DFT results

Q: What does DFT-PBE give for tetragonal cesium molybdenum iron phosphide (CsMoFeP$_{2}$) (space group I$\bar{4}$m2)?
A: The cell parameter a is 3.930 Å, the unit-cell parameter c is 15.01 Å, the calculated density is 4.968 g/cm³, the mean NN distance is 2.634 Å and the minimum interatomic distance is 2.369 Å.

Q: What does DFT-r2SCAN give for monoclinic Cd$_{2}$HgS$_{2}$Se (space group Cm)?
A: The cell parameter a is 14.02 Å, the b lattice parameter is 4.232 Å, the unit-cell parameter c is 5.968 Å, the calculated density is 5.892 g/cm³, the mean NN distance is 2.565 Å and the lattice parameter β (conventional cell) is 115.2 degrees.

Q: What does DFT-PBE give for Pt substituting for Ni in C16 Zr2Ni (space group I4/mcm) (25% Pt)?
A: The cell parameter a is 6.564 Å, the unit-cell parameter c is 5.294 Å, the average distance from the impurity site to the 10 nearest atoms is 2.796 Å and the ΔV/V (per-atom volumes) is 2.825 %.

Task: estimate the DFT-PBEsol result for a $\mathrm{Ge_{Ga}}$ center in rhombohedral indium gallium sulfide (InGaS$_{3}$) (space group R32) (25% Ge).
Answer: cell parameter a 6.391 Å, unit-cell parameter c 17.15 Å, average distance from the impurity site to the 6 nearest atoms 2.527 Å and ΔV/V (per-atom volumes) 1.241 %

Q: What does DFT-PBE give for a $\mathrm{Zr_{Nb}}$ center (site 1 of 2) in hexagonal hafnium niobium aluminum carbide (HfNbAlC) (space group P$\bar{6}$m2) (25% Zr)?
A: The cell parameter a is 3.209 Å, the unit-cell parameter c is 28.60 Å, the average distance from the impurity site to the 3 nearest atoms is 2.273 Å and the ΔV/V (per-atom volumes) is 2.401 %.

Task: estimate the DFT-PBE result for a $\mathrm{Ga_{Si}}$ center in fluorite-type cobalt disilicide (1 in 16).
Answer: cell parameter a 5.381 Å, average distance from the impurity site to the 4 nearest atoms 2.387 Å and ΔV/V (per-atom volumes) 1.205 %

Q: What does DFT-PBEsol give for a $\mathrm{C_{P}}$ center in orthorhombic ordered AlP$_{0.25}$As$_{0.75}$ (space group Pmm2) (under -2.4% of biaxial strain in the (001) plane, 1 in 4)?
A: The cell parameter a is 3.889 Å, the b lattice parameter is 7.780 Å, the unit-cell parameter c is 5.625 Å, the average distance from the impurity site to the 4 nearest atoms is 1.986 Å and the ΔV/V (per-atom volumes) is -2.116 %.

Task: estimate the DFT-PBE result for As substituting for Ge (next to 3 Ge and 1 Si) in SiGe (space group Cm) (1 in 18).
Answer: cell parameter a 13.16 Å, b lattice parameter 3.963 Å, unit-cell parameter c 5.625 Å, average distance from the impurity site to the 4 nearest atoms 2.511 Å and ΔV/V (per-atom volumes) -0.026 %